First-principles data

At the r²SCAN level, an O atom (bonded to 3 In; 3.57 Å from the defect) at interstitial H (charge -1; as H on metal; nearest metals In at 1.8 Å, In at 2.3 Å, Ga at 2.4 Å, Ga at 2.6 Å and Ga at 2.9 Å) in amorphous indium gallium oxide with an atomic In:Ga ratio of 3:1 (remark: such values missed their lab check; a learned potential made the glass; it may ionize in a larger cell; usually not the lowest form at this charge) shows a nuclear quadrupole coupling constant C_Q of ¹⁷O of 5.04 MHz and a quadrupole asymmetry parameter η of 0.23.
At the HISS level, a B interstitial in alpha-quartz silicon dioxide (space group P3221, #154) (net spin 1 μB at charge +2 and 0 μB at charge +1, in a metastable form at charge +2) (remark: one charge is never the lowest (negative U); such barriers missed their lab check, and real ones can be far lower) shows a hole capture barrier Eb (classical, CCD, initial charge state q = +1) of 0.01 eV and a Marcus barrier for hole capture in charge state +1 of 0.02 eV.